DFT results

[r²SCAN] BaSrCu2As2 (P-3m1): Fermi-level density of states = 0.061 per eV per atom
[r²SCAN] In8IrCa2 (P4/mmm): ε2 at 3 eV excluding the intraband (Drude) term = 7.5, ε2 at 5 eV excluding the intraband (Drude) term = 5.5
[r²SCAN] CaPtZn4 (F-43m): 5d orbital population per Pt atom (occupied states) = 9.3, occupied Pt 5d band centre relative to the VBM = -3.43 eV, 3d orbital population per Zn atom (occupied states) = 10, occupied Zn 3d band centre relative to the VBM = -8.17 eV
[r²SCAN] SnInFe3S2 (R-3m): abs(m_spin) on Fe (SOC) = 2.47 μ_B, total spin magnetic moment with spin-orbit coupling = 7.03 μB per formula unit
[r²SCAN+rVV10] ordered ZnTe0.5Se0.5 (R3m): electric field gradient Vzz at Te = 6.36 ×10²¹ V/m², electric field gradient asymmetry η at the tellurium nucleus = 0.00, electric field gradient Vzz at Se = -3.62 ×10²¹ V/m², electric field gradient asymmetry η at the selenium nucleus = 0.00
[r²SCAN] Al4RhEuSi2 (P4/mmm): 5d orbital population per Eu atom (occupied states) = 1.9, EF-referenced center of mass of the occupied Eu 5d partial DOS = -3.80 eV, 4f orbital population per Eu atom (occupied states) = 6.8, EF-referenced center of mass of the occupied Eu 4f partial DOS = -0.59 eV, 4d orbital population per Rh atom (occupied states) = 8.6, EF-referenced center of mass of the occupied Rh 4d partial DOS = -3.48 eV
[r²SCAN] Zr2YLaO7 (Imma): shear modulus μ = 92.6 GPa, Young's modulus E = 236 GPa, Poisson's ratio = 0.27, ρ = 5.73 g/cm3, hydrostatic bulk modulus = 173 GPa, AU = 0.01
[r²SCAN] Pd2IrMg3La3 (P-62m): mean La Bader volume = 24.2 Å3, mean Mg Bader volume = 8.6 Å3, mean Ir Bader volume = 44.8 Å3, mean Pd Bader volume = 34.8 Å3
[r²SCAN shifted to the HSE06 gap] WZn2MgO6 (R3): ordinary refractive index at 589 nm = 2.20, index of refraction along c at a wavelength of 589 nm = 2.16
[r²SCAN] Al2RuHf6 (P-62m): shear modulus μ = 62.7 GPa, Young's modulus E = 161 GPa, Poisson's ratio = 0.28, ρ = 11.4 g/cm3, hydrostatic bulk modulus = 125 GPa, AU = 0.16
[r²SCAN+rVV10] ZnCs2P2Se6 (P-1): formation energy from the elements = -0.79 eV per atom
[r²SCAN] ZnAcIO6 (P312): r2SCAN band gap without spin-orbit coupling = 2.85 eV
[r²SCAN] Ca7SiN6 (Pbcn): VB1–VB2 splitting = 0.00 eV
[r²SCAN] Hf2CoPt9 (P4/mmm): abs(m_spin) on Co (SOC) = 2.42 μ_B
[r²SCAN] NaBC4N4 (Fd-3m): atomic volume = 20.5 Å^3/atom
[r²SCAN] In3PdBa (Cmcm): ρλ product along the least favorable axis = 29.7 ×10⁻¹⁶ Ω m²
[r²SCAN] PdIrNb2 (P4/mmm): ε2 at 3 eV excluding the intraband (Drude) term = 20, ε2 at 5 eV excluding the intraband (Drude) term = 13
[r²SCAN] Ba3Ag4Ge4 (Immm): ε1 at 633 nm = 0.56, optical dielectric constant (imaginary part, 633 nm) = 11
[r²SCAN] Ba2Ni3Ga5 (Ibam): Fermi-level density of states = 0.55 per eV per atom
[r²SCAN+rVV10] C9H14ClNO4 (P-1): E above hull = 435 meV per atom, cohesive energy (E_coh) = 4.30 eV per atom, ρ = 1.54 g/cm3
[r²SCAN] BiMo6Se8 (R-3): 6s orbital population per Bi atom (occupied states) = 2.0, EF-referenced center of mass of the occupied Bi 6s partial DOS = -11.27 eV, 6p orbital population per Bi atom (occupied states) = 2.3, 4d orbital population per Mo atom (occupied states) = 5.2, EF-referenced center of mass of the occupied Mo 4d partial DOS = -2.43 eV, 4p orbital population per Se atom (occupied states) = 4.4
[r²SCAN+rVV10] Sn3MgTe4 (P4/mmm): shear modulus μ = 29.9 GPa, Young's modulus E = 74.1 GPa, Poisson's ratio = 0.24, ρ = 6.06 g/cm3, hydrostatic bulk modulus = 47.3 GPa, AU = 1.9
[r²SCAN+U] Mn2Te3O8 (C2/c): mean Mn Bader volume = 10.5 Å3, mean Te Bader volume = 21.0 Å3, mean O Bader volume = 15.2 Å3
[r²SCAN] Ag5Mg4Ca (P4/mmm): Ca 3d contribution to N(EF) in states per eV per Ca atom = 0.63, Ag 4d contribution to N(EF) in states per eV per Ag atom = 0.029
[r²SCAN+rVV10] PuICl (P3m1): ε2 at 0.5 eV excluding the intraband (Drude) term = 25, ε2 at 0.75 eV excluding the intraband (Drude) term = 6.9, ε2 at 1 eV excluding the intraband (Drude) term = 2.8, ε2 at 1.25 eV excluding the intraband (Drude) term = 2.6, ε2 at 1.5 eV excluding the intraband (Drude) term = 2.3, ε2 at 2 eV excluding the intraband (Drude) term = 1.6
[r²SCAN] Sn2Co3Y (P6/mmm): avg. spin mag. moment per Co (own + induced) = 1.22 μ_B
[r²SCAN+rVV10] PuTh2Tl3Te6 (C2/m): 6d orbital population per Pu atom (occupied states) = 1.9, 5f orbital population per Pu atom (occupied states) = 5.7, EF-referenced center of mass of the occupied Pu 5f partial DOS = -0.76 eV, 5s orbital population per Te atom (occupied states) = 1.6, EF-referenced center of mass of the occupied Te 5s partial DOS = -11.94 eV, 5p orbital population per Te atom (occupied states) = 4.3
[r²SCAN+rVV10] ordered AgTe0.5SeS0.5 (Cmc21): mean Ag Bader volume = 22.6 Å3, mean Te Bader volume = 29.7 Å3, mean Se Bader volume = 30.0 Å3, mean S Bader volume = 28.7 Å3
[r²SCAN] Ga3NiBa4 (Pmm2): ρλ product along the least favorable axis = 94.9 ×10⁻¹⁶ Ω m²
[r²SCAN+U+rVV10] FeS2O8 (C2/m): net magnetic moment μ = 0.55 Bohr magnetons per atom
[r²SCAN] Sn4InCa (Cmmm): width of the photon-energy range with hyperbolic dispersion = 0.00 eV, avg. Im ε_inter for λ from 800 to 2500 nm = 69
[r²SCAN] MnCuS2 (Pmma): Fermi-level density of states = 0.27 per eV per atom